First-principles data

B3LYP-D4/C-PCM predicts that the third transition state in the aqueous cleavage of the Si-N bond of Si(NH2)3-N(SiH3)2 (a cluster model of silicon nitride) by F⁻ with NH4⁺ (3 further explicit waters, etchant at 1 mol/L, its parts already together, associative path; at this point: Si-F forms) has a Si–N distance to the leaving group of 1.786 Å, a modulus of the imaginary frequency ω_i of 141 cm^-1, an interatomic distance r(Si-F) for the developing bond of 2.291 Å and an attack angle relative to the bond to the leaving group of 173 degrees.
B3LYP-D4/C-PCM predicts that the sixth intermediate in the aqueous cleavage of the Si-N bond of Si(NH2)2F-N(SiH3)2 (a cluster model of silicon nitride) by water (3 further explicit waters, in pure water, associative path; at this point: adduct) has a Si–N distance to the leaving group of 2.089 Å.
B3LYP-D4/C-PCM predicts that the fourth intermediate in the aqueous cleavage of the Si-N bond of Si(NH2)3-N(SiH3)2 (a cluster model of silicon nitride) by water (helped by H3PO4) (3 further explicit waters, etchant at 1 mol/L, associative path; at this point: adduct) has a Si–N distance to the leaving group of 1.815 Å.
B3LYP-D4/C-PCM predicts that the first reaction intermediate formed when the OH⁻ ion cleaves the Si-N bond of Si(OH)3-NHCH3 (a model cluster for SiCN) in aqueous solution (3 further explicit waters, etchant at 1 mol/L, associative path; at this point: adduct) has a Si–N distance to the leaving group of 1.770 Å.